{"formula": "InTi5", "case": "(010) thin film, about 12 Å thick, with Nb for the outermost Ti", "xc": "GGA-PBEsol", "average DOS within approximately ±0.2 eV of the Fermi level [states/eV per atom]": 1.447}
{"formula": "ordered CaIrGa0.5Al0.5", "sg": "C2/c", "case": "(001) surface, 8.3 Å film", "xc": "HSE", "average DOS within approximately ±0.2 eV of the Fermi level [states/eV per atom]": 0.446}
{"formula": "AlCuNi2", "sg": "I4/mmm", "case": "(100) surface, 7.4 Å film", "xc": "HSE", "average DOS within approximately ±0.2 eV of the Fermi level [states/eV per atom]": 0.314}
{"formula": "GaNi4Pt4", "case": "(100) thin film, about 8 Å thick (on the ordered crystal's own axes)", "xc": "GGA-PBEsol", "average DOS within approximately ±0.2 eV of the Fermi level [states/eV per atom]": 1.385, "spin polarization near the Fermi level [%]": -44.58, "largest single-site spin moment (m_max) [Bohr magnetons]": 0.601}
{"formula": "SnGe3", "sg": "Imm2", "case": "(010) surface, 6.8 Å film, hydrogen-capped", "xc": "LDA", "average DOS within approximately ±0.2 eV of the Fermi level [states/eV per atom]": 0.030}
{"formula": "IrLaGe", "sg": "P6_3/mmc", "xc": "GGA-PBEsol", "average DOS within approximately ±0.2 eV of the Fermi level [states/eV per atom]": 0.801}
{"formula": "ZrRuAl", "sg": "Cmcm", "case": "(100) surface, 4.1 Å film", "xc": "GGA-PBEsol", "average DOS within approximately ±0.2 eV of the Fermi level [states/eV per atom]": 0.937}
{"formula": "ScZrGa4", "sg": "Imm2", "xc": "MVS", "average DOS within approximately ±0.2 eV of the Fermi level [states/eV per atom]": 0.354}
{"formula": "Al2Zn2Ca", "sg": "P4/nmm", "xc": "r2SCAN+D3(BJ)", "remark": "doubtful", "average DOS within approximately ±0.2 eV of the Fermi level [states/eV per atom]": 0.304}
{"formula": "Au2GdSi2", "sg": "I4/mmm", "case": "(100) surface, 6.3 Å film", "xc": "HSE12s", "average DOS within approximately ±0.2 eV of the Fermi level [states/eV per atom]": 0.412, "spin polarization near the Fermi level [%]": 7.74, "largest single-site spin moment (m_max) [Bohr magnetons]": 7.266}
{"formula": "USbTe", "sg": "P4/nmm", "case": "(100) surface, 10.6 Å film", "xc": "GGA-PBEsol", "average DOS within approximately ±0.2 eV of the Fermi level [states/eV per atom]": 2.466, "spin polarization near the Fermi level [%]": 94.24, "largest single-site spin moment (m_max) [Bohr magnetons]": 2.417}
{"formula": "AgAuTiMg", "sg": "F-43m", "case": "(110) surface, 6.8 Å film", "xc": "r²SCAN", "average DOS within approximately ±0.2 eV of the Fermi level [states/eV per atom]": 0.949}